monoclinic PtHgCl6 (space group C2/m, #12), uniaxial [001] strain of -1.5% by HSE06+D3 → longest distance from Hg to its first shell of neighbours 2.896 Å, mean transverse strain 0.442 %